DFT results

monolayer MoS2, one impact of a neutral 50 eV Ar atom, approach at 75° from perpendicular, extrapolated incoming path passing two first-layer S atoms at 1.74 and 1.81 Å, target temperature 0 K, depth increasing inward from the highest host atom by r2SCAN molecular dynamics (remark: one trajectory, not a mean) → depth of the impinging particle after 0.8 fs of simulation time -3.49 angstrom, depth of the impinging particle after 5 fs of simulation time -3.33 angstrom, depth of the impinging particle after 9.2 fs of simulation time -3.16 angstrom, depth of the impinging particle after 13.4 fs of simulation time -2.99 angstrom, depth of the impinging particle after 17.6 fs of simulation time -2.82 angstrom, depth of the impinging particle after 21.8 fs of simulation time -2.66 angstrom
bromine-terminated silicon (100) in the 2×1 reconstruction (one Br at each end of every dimer), one impact of a neutral 5 eV F atom, incident along the surface normal, aim point 0.1 Å from the topmost Si, trajectory 0.77 Å from Br (2.1 Å above the top) and 0.10 Å from a top Si, T = 0 K, depth measured down from the topmost host atom (negative above) by r2SCAN molecular dynamics (remark: one trajectory, not a mean) → depth of the impinging particle after 1.2 fs of simulation time -5.41 angstrom, depth of the impinging particle after 9.7 fs of simulation time -4.78 angstrom, depth of the impinging particle after 18 fs of simulation time -4.15 angstrom, depth of the impinging particle after 26.5 fs of simulation time -3.53 angstrom, depth of the impinging particle after 31.2 fs of simulation time -3.28 angstrom, depth of the impinging particle after 40.4 fs of simulation time -3.19 angstrom
NH2/NH-terminated amorphous Si3N4 after structural rearrangement, one impact of a neutral 25 eV O atom, incidence ⊥ surface, N 1.12 Å off the incident axis at depth 4.2 Å, Si 0.41 Å off it at depth 5.2 Å, slab T = 0 K, depth from the top host atom (+ below, − above) by r2SCAN molecular dynamics (remark: one trajectory, not a mean; a learned potential made the glass) → depth of the impinging particle after 0.5 fs of simulation time -0.89 angstrom, depth of the impinging particle after 4.1 fs of simulation time -0.26 angstrom, depth of the impinging particle after 7.8 fs of simulation time 0.37 angstrom, depth of the impinging particle after 11.4 fs of simulation time 1.00 angstrom, depth of the impinging particle after 15 fs of simulation time 1.63 angstrom, depth of the impinging particle after 18.6 fs of simulation time 2.26 angstrom
pristine monoclinic HfO2(-111), one impact of a neutral 25 eV F atom, θ = 0°, aim point 0.1 Å from the topmost Hf atom, impact parameters 1.69 Å to O at the top and 0.10 Å to Hf at 0.9 Å below the top, T = 0 K, depth positive below the host's topmost atom and negative above by r2SCAN molecular dynamics (remark: the pseudopotentials make the closest collision's repulsion too high; one trajectory, not a mean) → depth of the impinging particle after 0.6 fs of simulation time -3.06 angstrom, depth of the impinging particle after 4.5 fs of simulation time -2.43 angstrom, depth of the impinging particle after 8.4 fs of simulation time -1.80 angstrom, depth of the impinging particle after 12.3 fs of simulation time -1.17 angstrom, depth of the impinging particle after 16.2 fs of simulation time -0.55 angstrom, depth of the impinging particle after 19.2 fs of simulation time -0.31 angstrom
a-SiO2 (free OH areal density 1.4 nm⁻²), one impact of a neutral 50 eV Ar atom, 75° off-normal incidence, trajectory 1.09 Å from O 0.7 Å beneath the top and 0.87 Å from Si 1.7 Å beneath the top, 0 K substrate, depths referenced to the uppermost host atom, positive downward, negative above it by r2SCAN molecular dynamics (remark: one trajectory, not a mean; a learned potential made the glass) → depth of the impinging particle after 0.8 fs of simulation time -3.36 angstrom, depth of the impinging particle after 5 fs of simulation time -3.20 angstrom, depth of the impinging particle after 9.2 fs of simulation time -3.03 angstrom, depth of the impinging particle after 13.4 fs of simulation time -2.86 angstrom, depth of the impinging particle after 17.6 fs of simulation time -2.69 angstrom, depth of the impinging particle after 21.7 fs of simulation time -2.53 angstrom